DFT results

crystal  symmetry  system  theory  remark  activation energy for Zr-vacancy-mediated diffusion at equilibrium under Zr-rich conditions, referenced to the most stable site [eV]  equilibrium activation energy for diffusion by the Zr vacancy mechanism, relative to its most stable site (B-rich limit) [eV]
ZrB2  P6/mmm  dissolved Ir, rich limits set by the pure elements or spontaneous vacancies, ignoring other compounds  PBEsol on r2SCAN geometries  the same calculation in r2SCAN missed its lab check; may not be converged with the cell's size; this route is in doubt  12.36  6.72